First-principles data

α-cristobalite SiO2(101) with single silanols (one OH per surface Si) at 4.9 per nm², reaction O-SiMe3* + BCl3 → O-BCl2* + SiMe3Cl (inhibitor's displacement; following O-H* + SiMe3(NMe2) → O-SiMe3* + HNMe2; the grafted Si is bonded to one O of the surface), A = 1.63 nm² per surface cell by transition-state theory on r2SCAN+rVV10 (remark: not checked against measurements) => log10 of the rate constant of crossing the barrier in s⁻¹ (from the adsorbed state, 300 °C) -4.5, log10 of the rate constant of crossing the barrier in s⁻¹ (from the adsorbed state, 400 °C) -2.2
ZnInGaO4 [R3m], Mg on Zn's site, ordered model, neutral, 1e20 defects/cm³, averaged over directions by HSE06 (partly with r2SCAN force constants) + T-matrix and Boltzmann transport (remark: the same calculation in r2SCAN missed its lab check; the real, disordered material conducts heat much less well) => lattice thermal conductivity at 300 K (free paths limited by boundaries to 20 nm) 5.53 W/(m K), lattice thermal conductivity at 300 K (free paths limited by boundaries to 100 nm) 9.93 W/(m K), lattice thermal conductivity at 300 K (free paths limited by boundaries to 1000 nm) 17.0 W/(m K)